EAM (force field) predicts that fcc Cu has an energy relative to the I4/mmm structure of -28.36 meV/atom. r²SCAN predicts that tetragonal BiSbO4 in P-4m2, No. 115 (at a pressure of 5 GPa) has a density of states within about 0.2 eV of the Fermi level of 0.077 states/eV per atom.